DFT (r2SCAN) predicts that 2D TaOFCl (NbOI2 prototype), F top / Cl bottom (paraelectric phase, on the ferroelectric lattice) (remark: not checked against measurements; it has no polar well) has a relative energy vs. the polar state of -0.03 meV per 8-atom cell.
DFT-PBEsol predicts that an NbOI2-type monolayer of NbOFCl (F above, Cl below) (in a form with no polar shift, on its own relaxed lattice) (remark: not checked against measurements) has a relative energy vs. the polar state of 6.14 meV per 8-atom cell.